{"formula": "SnS (stannous sulfide)", "sg": "Pnma, orthorhombic", "case": "(010) surface, 4.0 Å slab", "experimental value": "SnS (Pnma): ionisation energy 4.71 eV (single crystal, 300 K, XPS)", "xc": "DFT-LDA", "ionization potential [eV]": 5.29}
{"formula": "Si₂C (disilicon carbide)", "sg": "Imm2, orthorhombic", "case": "(100) surface, 9.7 Å slab", "xc": "GGA-PBE", "ionization potential [eV]": 5.36}
{"formula": "LiGaSe₂ (lithium gallium diselenide)", "sg": "R3m, rhombohedral", "case": "(11-20) surface, 4.1 Å slab", "xc": "DFT-LDA", "ionization potential [eV]": 6.48}
{"formula": "ordered SnS₀.₅Se₀.₅", "sg": "Pmc2₁, orthorhombic", "case": "2D sheet, 2-layer stack", "xc": "GGA-PBE", "remark": "doubtful", "ionization potential [eV]": 4.56}
{"formula": "GeSb₂Te₄ (GST-124)", "sg": "R3m, rhombohedral", "case": "2D sheet, 1 ML", "xc": "HSE", "remark": "doubtful", "ionization potential [eV]": 5.45}
{"formula": "ZrSnS₄", "sg": "P2/m, monoclinic", "case": "2D sheet, 3-layer stack", "xc": "r2SCAN+rVV10", "ionization potential [eV]": 6.91}
{"formula": "chalcopyrite MgSnAs₂ (110)", "case": "4.3 Å slab", "xc": "GGA-PBE", "ionization potential [eV]": 5.41}
{"formula": "MgZnO2", "sg": "Pmn21", "case": "(100) surface, 6.5 Å film", "xc": "GGA-PBE", "ionization potential [eV]": 5.81}
{"formula": "Sn₃S₂Se₄", "sg": "R3, rhombohedral", "case": "2D sheet, 1 ML", "xc": "PBE+D3(BJ)", "remark": "doubtful", "ionization potential [eV]": 6.21}
{"formula": "elemental silicon-I (110)", "case": "H-terminated 9.6 Å slab", "xc": "DFT-LDA", "ionization potential [eV]": 4.80}
{"formula": "BaHfN₂ (11-20)", "sg": "R3m, rhombohedral", "case": "3.6 Å slab", "xc": "GGA-PBE", "ionization potential [eV]": 3.15}
{"formula": "Pb₃Sn₂S₂Se₃ (11-20)", "sg": "R-3m, rhombohedral", "case": "8.6 Å slab", "xc": "HSEsol", "ionization potential [eV]": 5.04}